Formula & Space group & System & Theory & Remark & Result \\
\hline
BaAg2SnTeS2Se & P1 & - & PBEsol & doubtful: the cell and its end members may not have kept one structure & energy of mixing from BaAg2SnS3Se and BaAg2SnTe3Se in the P1 structure 17.44 meV/atom \\
AlCuMg3PtY3 & P3, no. 143 & neutral Pt self-interstitial (Pt_i), 27-atom simulation cell, with respect to the elemental phases & r2SCAN+rVV10 & doubtful: it includes the strain energy of another functional's geometry & formation energy -1.17 eV \\
(100)-oriented AlGeSc surface & Cmcm, no. 63 & 9.8 Å thick layer & sX-LDA & doubtful: it includes the strain energy of another functional's geometry & surface energy 1.41 J/m2 \\
Pd6Sn2Te & P-62m, no. 189 & - & r2SCAN+SOC & - & density of states within about 0.4 eV of the Fermi level 0.350 states/eV per atom \\